{"formula": "CH₃CHCH₃(ads) → CH₃CCH₃(ads) + H(ads) on Si-terminated tetragonal WSi₂(112)", "xc": "rev-vdW-DF2", "remark": "this method missed its lab check; the barrier may be too low, as DFT didn't follow the whole path", "forward activation barrier from the adsorbed reactant [eV]": 1.58}